PbCdSSe [R-3m]
functional: DFT-HSE06
calculated E_g (direct): 1.325 eV

Mg3BN3 [P4/mmm]
functional: DFT-HSE06
calculated E_g (direct): 1.565 eV
median optical transition energy: 9.088 eV